DFT results

Ti2Sn3Se10 in P-1, No. 2, Sb_Sn center (site 2 of 2), site fraction 1/6 by rVV10 -> substitution energy 0.19 eV
PtTe in R-3m, No. 166, As_Te center, site fraction 1/14 by r2SCAN+D3(BJ) (remark: doubtful) -> substitution energy 0.39 eV
Sr2Pt3Zn4In in C222, No. 21, Ni_Zn center (site 1 of 3), site fraction 1/12 by DFT-LDA (remark: doubtful: it includes the strain energy of another functional's geometry) -> substitution energy 0.96 eV
Pt5SnSb in P4/mmm, No. 123, Cd_Sb center, site fraction 1/4 by r2SCAN-L -> substitution energy 0.21 eV
chalcopyrite CdGeAs2, Mg_Ge center, site fraction 1/8 by BLYP (remark: doubtful: it includes the strain energy of another functional's geometry) -> substitution energy -0.27 eV
Ru3Pt in P6_3/mmc, No. 194, Ag_Ru center, site fraction 1/18 by SevenNet-l3i5 (machine-learned potential) -> substitution energy 1.32 eV
wurtz-stannite Cu2CdSiSe4, C_Se center (site 2 of 3), site fraction 1/16 by r2SCAN+D3(BJ) (remark: doubtful: it includes the strain energy of another functional's geometry) -> substitution energy 3.53 eV
Li2NiCuO4 in P2/m, No. 10, Pt_Ni center, site fraction 1/4 by DFT-LDA (remark: doubtful: it includes the strain energy of another functional's geometry) -> substitution energy 0.80 eV
3R beta-CuCNS in R3m, Mn substituting for Cu, 1 in 8 by r2SCAN meta-GGA -> substitution energy 0.62 eV
BiInS3 in Pnma, As substituting for Bi, 1 in 8 by DFT-LDA (remark: doubtful: it includes the strain energy of another functional's geometry) -> substitution energy 0.86 eV
beta-Li3TaO4, Pt_Li center (site 3 of 3), site fraction 1/12 by BEEF-vdW (remark: doubtful: it includes the strain energy of another functional's geometry) -> substitution energy 6.72 eV
PtTe5 in Cmmm, No. 65, Au_Pt center, site fraction 1/6 by r2SCAN+SOC (remark: doubtful: it includes the strain energy of another functional's geometry) -> substitution energy 0.76 eV
Pt5S2Se3Te5 in P3m1, No. 156, Bi_Te center (site 4 of 5), site fraction 1/15 by r2SCAN+D3(BJ)-ATM -> substitution energy 0.03 eV
Rb2TaSCl5 in I4mm, No. 107, N_S center, site fraction 1/4 by r2SCAN+D3(BJ)-ATM -> substitution energy 3.10 eV
Ti2Ru3Ni2Al3 in P4mm, Pt substituting for Ni (next to 4 Al, 4 Ni, 2 Ru and 4 Ti), 1 in 8 by DFT (PBEsol) -> substitution energy -0.97 eV
Mg5ZnGa6 in Immm, No. 71, Al_Mg center (site 1 of 3), site fraction 1/15 by HSE06 hybrid DFT -> substitution energy 0.31 eV